Calculations on Zn$_2$PtMg [I4/mmm, tetragonal] with PBEsol + spin-orbit coupling yield a superconducting Tc (mu* = 0.10) of 0.00 K and a superconducting Tc (mu* = 0.16) of 0.00 K.
Calculations on Ni$_3$SrGe$_2$ [P6$_3$/mmc, hexagonal] with r²SCAN yield a superconducting Tc (mu* = 0.10) of 0.00 K and a superconducting Tc (mu* = 0.16) of 0.00 K.
With r²SCAN, we obtain for Al$_2$Co$_2$Ge [P-3m1, trigonal] a superconducting Tc (mu* = 0.10) of 0.00 K and a superconducting Tc (mu* = 0.16) of 0.00 K.
With r²SCAN, we obtain for SnPtBa [P2$_1$3, cubic] a superconducting Tc (mu* = 0.10) of 0.00 K and a superconducting Tc (mu* = 0.16) of 0.00 K.
Calculations on Cu$_2$Sc [I4/mmm, tetragonal] with r²SCAN yield a superconducting Tc (mu* = 0.10) of 0.00 K and a superconducting Tc (mu* = 0.16) of 0.00 K.
Calculations on RhZrSi [Pnma, orthorhombic] with r²SCAN yield a superconducting Tc (mu* = 0.10) of 4.1 K and a superconducting Tc (mu* = 0.16) of 1.7 K.
With r²SCAN, we obtain for Nb$_{10}$Si$_6$C [P-31m, trigonal] a superconducting Tc (mu* = 0.10) of 2.4 K and a superconducting Tc (mu* = 0.16) of 0.63 K.
Calculations on ordered TiSb$_{0.5}$P$_{0.5}$ [P6$_3$/mmc, hexagonal] with r²SCAN yield a superconducting Tc (mu* = 0.10) of 0.00 K and a superconducting Tc (mu* = 0.16) of 0.00 K.
Calculations on TiSi (titanium monosilicide) [Cmcm, orthorhombic] with r²SCAN yield a superconducting Tc (mu* = 0.10) of 0.00 K and a superconducting Tc (mu* = 0.16) of 0.00 K.
Calculations on CaBe2Ge2-type Ir$_2$LaSi$_2$ with r²SCAN yield a superconducting Tc (mu* = 0.10) of 3.5 K and a superconducting Tc (mu* = 0.16) of 1.6 K.
With PBEsol + spin-orbit coupling, we obtain for Sn$_5$Rh$_6$B$_2$ [P-62m, hexagonal] a superconducting Tc (mu* = 0.10) of 0.00 K and a superconducting Tc (mu* = 0.16) of 0.00 K.
With r²SCAN, we obtain for Ir$_2$RhSc$_4$ [R-3m, rhombohedral] a superconducting Tc (mu* = 0.10) of 0.00 K and a superconducting Tc (mu* = 0.16) of 0.00 K.
With PBEsol + spin-orbit coupling, we obtain for PdTh$_2$ [I4/mcm, tetragonal] a superconducting Tc (mu* = 0.10) of 2.9 K and a superconducting Tc (mu* = 0.16) of 1.4 K.
With r²SCAN, we obtain for Ga$_6$ZnBa [P4/mmm, tetragonal] a superconducting Tc (mu* = 0.10) of 1.1 K and a superconducting Tc (mu* = 0.16) of 0.28 K.
With r²SCAN, we obtain for Zn$_{11}$Y$_3$ [Immm, orthorhombic] a superconducting Tc (mu* = 0.10) of 0.97 K and a superconducting Tc (mu* = 0.16) of 0.21 K.
With r²SCAN, we obtain for In$_3$AuCa$_3$Ge$_2$ [P-62m, hexagonal] a superconducting Tc (mu* = 0.10) of 0.00 K and a superconducting Tc (mu* = 0.16) of 0.00 K.
Calculations on BiBa$_3$O [Pm-3m, cubic] with PBEsol + spin-orbit coupling yield a superconducting Tc (mu* = 0.10) of 0.36 K and a superconducting Tc (mu* = 0.16) of 0.00 K.
With PBEsol + spin-orbit coupling, we obtain for Au$_5$Ba [P6/mmm, hexagonal] a superconducting Tc (mu* = 0.10) of 0.71 K and a superconducting Tc (mu* = 0.16) of 0.17 K.
With PBEsol + spin-orbit coupling, we obtain for PtBiTe [P2$_1$3, cubic] a superconducting Tc (mu* = 0.10) of 1.9 K and a superconducting Tc (mu* = 0.16) of 0.80 K.
Calculations on L12 In$_3$Sc with r²SCAN yield a superconducting Tc (mu* = 0.10) of 2.4 K and a superconducting Tc (mu* = 0.16) of 0.87 K.
With r²SCAN, we obtain for Sc2RuIn [P4/mmm] a superconducting Tc (mu* = 0.10) of 0.00 K and a superconducting Tc (mu* = 0.16) of 0.00 K.
With r²SCAN, we obtain for HgPd$_5$As [P4/mmm, tetragonal] a superconducting Tc (mu* = 0.10) of 0.00 K and a superconducting Tc (mu* = 0.16) of 0.00 K.
Calculations on Ni$_5$Ge$_3$ [C2/c, monoclinic] with GGA-PBEsol yield a superconducting Tc (mu* = 0.10) of 0.28 K and a superconducting Tc (mu* = 0.16) of 0.00 K.
Calculations on Ir$_7$Lu$_4$Ge$_6$ [Im-3m, cubic] with PBEsol + spin-orbit coupling yield a superconducting Tc (mu* = 0.10) of 0.00 K and a superconducting Tc (mu* = 0.16) of 0.00 K.
With r²SCAN, we obtain for GaZr$_3$C [Cmcm, orthorhombic] a superconducting Tc (mu* = 0.10) of 1.4 K and a superconducting Tc (mu* = 0.16) of 0.29 K.
Calculations on L21 AlNi$_2$Sc with r²SCAN yield a superconducting Tc (mu* = 0.10) of 0.00 K and a superconducting Tc (mu* = 0.16) of 0.00 K.
With r²SCAN, we obtain for In$_4$NiSr [Cmcm, orthorhombic] a superconducting Tc (mu* = 0.10) of 0.19 K and a superconducting Tc (mu* = 0.16) of 0.00 K.
Calculations on Zn$_4$MgSc$_3$ [I4/mmm, tetragonal] with r²SCAN yield a superconducting Tc (mu* = 0.10) of 0.00 K and a superconducting Tc (mu* = 0.16) of 0.00 K.
Calculations on ordered W$_{0.25}$Mo$_{0.75}$ [Fm-3m, cubic] with r²SCAN yield a superconducting Tc (mu* = 0.10) of 0.53 K and a superconducting Tc (mu* = 0.16) of 0.00 K.
Calculations on Pd$_3$Te$_2$ [R32, rhombohedral] with r²SCAN yield a superconducting Tc (mu* = 0.10) of 0.00 K and a superconducting Tc (mu* = 0.16) of 0.00 K.
With r²SCAN, we obtain for Al$_3$Ta$_5$C [P6$_3$/mcm, hexagonal] a superconducting Tc (mu* = 0.10) of 0.41 K and a superconducting Tc (mu* = 0.16) of 0.00 K.
Calculations on α-titanium aluminum carbide 312 with r²SCAN yield a superconducting Tc (mu* = 0.10) of 0.00 K and a superconducting Tc (mu* = 0.16) of 0.00 K.